Calculated properties

crystal	space group	system	theory	result
BiIn2GaTe6	Cm	-	HSE06+D3(BJ)	computed minimum direct band gap 1.135 eV
trigonal SrMgZnF₆	P312	under biaxial strain of +1% in the (0001) plane, other dimensions fixed	DFT-HSE06	computed minimum direct band gap 7.743 eV; energy relative to the unstrained structure 1.009 meV/atom; ⟨σ∥⟩ (tension positive) 1.715 GPa